dielectric-dependent PBE0 predicts that amorphous La1O0.91N0.39 on InGaAs2 (remark: a learned potential made the glass; this method failed its lab check) has a calculated insulator gap of 2.799 eV. r2SCAN+rVV10 gives a film of cubic NiMnSb(100) on C49 ZrSi₂(010) a work of separation of 3.89 J/m², a shortest distance across of 2.19 Å and a contact potential of -1.58 eV. r2SCAN meta-GGA gives hydrogen on an interstitial interface site of a Ti₅Si₃(0001) film on Si(111) (1.95×10¹⁴ cm⁻²) (remark: an idealized interface; this method failed its lab check) a shift of the electron barrier (doped less clean) of -0.04 eV. HSE06 + spin-orbit coupling predicts that the In₀.₁₂₅Al₀.₈₇₅N/Al₀.₃₇₅Ga₀.₆₂₅N heterojunction grown on AlN(0001) (remark: this method failed a lab check: barrier for holes) has a hole barrier from the first layer into the second of -0.182 eV. r2SCAN+rVV10 gives a film of cubic CuCl(110) on cubic ZnS(110) a work of separation of 0.87 J/m², a shortest distance across of 2.18 Å and an interface dipole of -0.02 eV. r2SCAN meta-GGA gives Mo in place of Co at the interface of CoSi2(110) on Si(110) (1.59×10¹⁴ per cm²) (remark: another sort of site lies lower; an idealized interface; this method failed its lab check) an electron barrier of 0.29 eV and a hole barrier of 0.49 eV. r2SCAN+rVV10 gives Fm-3m YSe(100) on I4/mmm Ba3In2O6(001) (remark: this method failed a lab check: work of separation) a work of separation of 2.07 J/m². r2SCAN+rVV10 predicts that I-42d AgInS2(101) on I-42d CdSnP2(101), fit 2 has a work of separation of 0.93 J/m², a shortest distance across of 2.11 Å and an interface dipole of 0.79 eV. r2SCAN+rVV10 predicts that a film of tetragonal CuGaS₂(110) on tetragonal ZnGeP₂(110) has a work of separation of 1.69 J/m², a shortest distance across of 2.23 Å and an interface dipole of 0.01 eV. r2SCAN with HSE06 band edges gives a-Al₂O₃ covered by crystalline Re₃Hf, interfacial oxygen 7 nm⁻² (remark: a learned potential made the glass; doubtful) a hole barrier of 3.669 eV. HSE06 hybrid DFT predicts that a tetragonal AgAlSe₂(110)/tetragonal AgInS₂(110) stack, fit 2 (remark: not checked against measurements) has a valence offset (film less substrate) of 0.01 eV and a conduction offset (film less substrate) of 0.87 eV. r2SCAN+rVV10 with HSE06 band edges gives an orthorhombic ZnSiN₂(010)/rhombohedral CaCO₃(10-14) stack a valence offset (film less substrate) of 1.43 eV and a conduction offset (film less substrate) of -0.82 eV. r2SCAN meta-GGA gives H-terminated diamond(110) contacted by ScAs an interface energy of 0.66 J/m². r2SCAN+rVV10 predicts that Ag(001) on GeO2(110) (rutile structure) (remark: this method failed a lab check: a work of adhesion's change between two substrates) has a work of separation of 1.16 J/m², a work of adhesion (at most twice the metal's surface energy) of 1.16 J/m² and a contact angle of 96 degrees. r2SCAN+rVV10 predicts that the Ti-terminated 211 MAX-structured Ti₂SC(0001)/Ag(001) interface has a work of separation of 3.28 J/m², a work of adhesion (at most twice the metal's surface energy) of 2.59 J/m², a contact angle of 0 degrees and a spacing of 2.31 Å. r2SCAN+rVV10 with HSE06 band edges predicts that P41212 Ti5Si4(001) on P42/mnm Bi2MgO6(100) (remark: this method failed a lab check: a barrier's change between two metals on one substrate) has an electron barrier of -1.08 eV and a hole barrier of 2.15 eV. dielectric-dependent PBE0 gives the a-Si₀.₆Zn₀.₄O₁.₆/1L WSe₂ interface (remark: a learned potential made the glass; this method failed its lab check) a calculated insulator gap of 7.018 eV. r2SCAN meta-GGA gives 3C-SiC(110) contacted by Y an interface energy of 0.80 J/m². r2SCAN+rVV10 gives the scheelite-structured CaWO₄(112)/Sn(100) interface a spacing of 2.11 Å. r2SCAN+rVV10 predicts that the anti-anatase-structured Mo₂N(100)/Pd(001) interface has a spacing of 2.22 Å. r2SCAN+rVV10 gives a film of D03 Fe₃Al(110) on bcc V(110) a work of separation of 5.67 J/m², a shortest distance across of 2.44 Å and a contact potential of -0.26 eV. r2SCAN+rVV10 gives a film of cubic MgAu(100) on orthorhombic LaOS(111) a shortest distance across of 1.92 Å and an interface dipole of 1.27 eV. r2SCAN with hybrid band edges gives the a-SiO₁.₇₁N₀.₁₉/Si interface (remark: a learned potential made the glass; this method failed its lab check) an electron barrier of 2.568 eV and a hole barrier of 4.861 eV. r2SCAN+rVV10 gives a film of cubic GeTe(100) on hexagonal CuAlO₂(10-10) a work of separation of 0.50 J/m², a shortest distance across of 2.65 Å and an interface dipole of -0.08 eV. r2SCAN+rVV10 with HSE06 band edges gives orthorhombic PtGe(011) on top of orthorhombic PbZrO₃(011) (remark: this method failed a lab check: a barrier's change between two metals on one substrate) an electron barrier of 1.13 eV and a hole barrier of 2.41 eV. r2SCAN with HSE06 band edges gives Si(110) contacted by ZrSi, with P segregation (remark: this method failed its lab check) an electron barrier of 0.32 eV and a hole barrier of 0.80 eV. r2SCAN+rVV10 predicts that a film of cubic La(111) on hexagonal WS₂(0001) has a shortest distance across of 2.97 Å and an interface dipole of -1.06 eV. HSE06 + spin-orbit coupling gives the GaAs/GaAs₀.₇₅P₀.₁₈₇₅Sb₀.₀₆₂₅ heterojunction grown on GaAs(001) an electron barrier from the first layer into the second of 0.050 eV, a hole barrier from the first layer into the second of -0.023 eV, a calculated first layer's gap of 1.304 eV and a calculated second layer's gap of 1.331 eV. r2SCAN meta-GGA predicts that Ca5Au3 on Si(110) has an interface energy of 0.38 J/m². r2SCAN+rVV10 with HSE06 band edges predicts that 1L WSe₂/TaSe₂ (remark: this method failed a lab check: a barrier's change between two contacts, against spectra) has an electron barrier of 1.814 eV and a hole barrier of -0.064 eV. r2SCAN+rVV10 gives a film of CsCl-type YbIn(110) on rhombohedral LaAlO₃(11-20) a shortest distance across of 2.36 Å and an interface dipole of 0.79 eV. r2SCAN+rVV10 predicts that a film of triclinic HfZrO₄(001) [baddeleyite (001)] on hexagonal CdSe(11-20) has a work of separation of 0.67 J/m², a shortest distance across of 2.24 Å and an interface dipole of 0.22 eV.